DFT results

r2SCAN+D3(BJ)-ATM gives RbO3Br(11-20) surface [No. 160] (6.1 Å film) an IP of 6.9 eV. HSE06 gives the (100) surface of In3AsSb2 [I-4m2] (4.5 Å film) an IP of 5.2 eV. PBE predicts that ordered Hg0.6Zn0.4Se0.4Te0.6(11-20) surface [No. 160] (6.7 Å film) has an IP of 5.2 eV. PBE+D3(BJ) gives a two-dimensional structure of CaBiS2F [No. 129] (1 layer) an IP of 4.9 eV. HSE06@PBE predicts that a (110) film of BN (about 9 Å thick, with Al for the outermost B) has an IP of 3.8 eV. PBE predicts that the (110) surface of zinc-blende AlAs [F-43m] (6.1 Å film) has an IP of 5.4 eV. When AlAs (F-43m) is measured, the ionisation energy is 6 eV. PBE predicts that zinc blende InSb(110) surface (9.4 Å film) has an IP of 4.6 eV. Experimentally, it has an ionisation energy of 4.77 eV (single crystal, (110) face, 300 K, p-type, 5e14 cm-3, photoelectric emission). r2SCAN+D3(BJ) gives a two-dimensional structure of ordered CdI0.25Br1.25Cl0.5 (remark: doubtful) an IP of 7.2 eV.